Calculated properties

- an adatom of Li on free-standing monolayer 2H-MoSe2: HSE (remark: the defect holds the carrier little better than the perfect sheet does; such values missed their lab check) trap level Et − Ev (0/1-) 2.16 eV, trap depth Ec − Et (0/1-) -0.18 eV, (0/-1) transition level referenced to vacuum -3.56 eV
- 4H-SiC, pair made of a missing C atom and Ga at the Si position (v_{C}–Ga_{Si}), Si on h and C on k, m = 1 μB at charge 0, m = 0 μB at charge -1, q = 0 in a metastable configuration: DD-r²SCAN + one-dimensional multiphonon theory with HSE06 coupling (remark: a lower electronic state was found; such values missed their lab check badly, and real capture can be far faster) direct multiphonon electron capture cross-section at 300 K, charge state 0 2.2e-16 cm²